{"formula": "amorphous oxide of In and Ga in the atomic ratio 2:1", "case": "In atom (bonded to 6 O; 3.84 Å from the defect) at interstitial H (charge -1; as a hydroxyl; nearest metals In at 2.6 Å, In at 2.8 Å, In at 2.8 Å, In at 2.8 Å and Ga at 2.8 Å)", "xc": "r2SCAN meta-GGA", "remark": "such values missed their lab check, which had only other elements; a learned potential made the glass; metals trap two of the electrons, and in HSE06 such forms are almost never as stable as charge +1; includes a lasting rearrangement of the glass", "QCC C_Q for In-115 [MHz]": -282, "electric field gradient asymmetry parameter": 0.62}
{"formula": "amorphous oxide of In and Zn in the atomic ratio 2:1", "case": "In atom (bonded to 6 O at 2.03 to 2.61 Å), pristine, quenched model 8", "xc": "r²SCAN with semicore states", "remark": "such values missed their lab check, which had only other elements; a learned potential made the glass", "QCC C_Q for In-115 [MHz]": -296}
{"formula": "In2O3 with an amorphous structure", "case": "In atom (bonded to 5 O; 2.66 Å from the defect) at an O vacancy (charge +2; the missing O was bonded to 4 In; nearest metals In at 2.5 Å, In at 2.5 Å, In at 2.5 Å, In at 2.7 Å and In at 3.5 Å)", "xc": "LAK on r²SCAN geometries", "remark": "such values missed their lab check, which had only other elements; a learned potential made the glass; the sign means little, as η is near 1", "QCC C_Q for In-115 [MHz]": -262}
{"formula": "amorphous oxide of In and Zn in the atomic ratio 5:1", "case": "In atom (bonded to 6 O; 3.18 Å from the defect) at two interstitial H from a split H2 (charge 0; as one H on metal and a hydroxyl; the metals nearest to either H are In at 1.8 Å, Zn at 2.3 Å, In at 2.6 Å, In at 2.8 Å and In at 3.2 Å)", "xc": "LAK on r²SCAN geometries", "remark": "such values missed their lab check, which had only other elements; a learned potential made the glass", "QCC C_Q for In-115 [MHz]": -252}